| crystal | symmetry | system | functional | remark | result |
|---|---|---|---|---|---|
| NiCa4 | R-3m | - | DFT-LDA | - | density of states within about 0.4 eV of the Fermi level 0.720 states/eV per atom |
| IrTiGe(11-20) slab | P-6m2 | 4.2 Å thick | v2-sregTM | - | density of states within about 0.2 eV of the Fermi level 1.015 states/eV per atom |
| SnGe3 | Cm | Si substituting for Ge (site 4 of 12), 1 in 36 | PET-OMat-S (machine-learned potential) | - | substitution energy 0.2 eV |
| AgCoCl3 | Cmc21 | sheet, 1 layer | r²SCAN+rVV10 | not the ground state; doubtful: it includes the strain energy of another functional's geometry | formation energy -0.8 eV/atom |
| Ag4Zr(110) slab | I4/m | 18.5 Å thick | DFT-LDA | doubtful: it includes the strain energy of another functional's geometry | surface energy 1.6 J/m2 |
| PdCo4Zr | F-43m | Ni substitutional on Co, substitution level 1/16 | r²SCAN | - | lattice constant a 6.801 Å; mean distance from the doped site to its 6 nearest neighbours 2.433 Å; change in volume per atom -0.041 % |
| Sc4Rh3Cu | P4/mmm | neutral Cu vacancy, 32-atom cell | r²SCAN+SOC | - | density of states within about 0.4 eV of the Fermi level 0.494 states/eV per atom |
| PtCeBa2O6 | Fm-3m | neutral O vacancy, 40-atom host supercell | GGA-PBEsol | - | mean outward shift of the defect site's first shell of neighbours -0.208 Å; largest shift of a host atom 0.308 Å |
| Sc2Se | P-3m1 | Te substitutional on Se, substitution level 1/9 | MACE-MPA-0 (machine-learned potential) | - | substitution energy 1.4 eV |
| ordered Al0.5In1.5O3 | Imm2 | - | GGA-PBEsol | doubtful | mean electronic relative permittivity 4.873; long-wavelength refractive index (mean over directions) 2.208 |
| SnAgAu2 | P4/mmm | Pt substitutional on Ag, substitution level 1/8 | TM | - | density of states within about 0.4 eV of the Fermi level 0.306 states/eV per atom |
| MnB4 (manganese tetraboride) | Pnnm | (010) face, 13.3 Å thick | r²SCAN | - | magnetic moment 0.2 μB/atom |
| Sr3As2 (strontium arsenide) | Immm | - | DFT-LDA | - | volume 37 Å³/atom |
| CuNi2Ti(110) slab | P4/mmm | 10.7 Å thick | HSE12 | - | computed band gap 0.0 eV |
| LiKS(100) slab | P4/nmm | 4.3 Å thick | HSE | - | surface energy 0.3 J/m2 |
| Pd3YSe4 | Pm-3n | neutral Se vacancy, 32-atom supercell, elemental reference states | r²SCAN | - | formation energy 2.5 eV |